Calculated properties

r²SCAN gives infinite-layer LaNiO<sub>2</sub> an ε at σ<sub>max</sub> in tension of 48 % and an ideal tensile strength along the c axis of 39.2 GPa.